{"compound": "atomic S adsorbed on hydroxylated α-Al2O3(0001), with 15.3 bridging OH per nm²", "system": "at an adsorbate coverage of 0.73 per square nanometre", "method": "ωB97M-V//r2SCAN+rVV10", "remark": "not checked against measurements", "adsorption energy (negative if bound) [eV]": -1.57}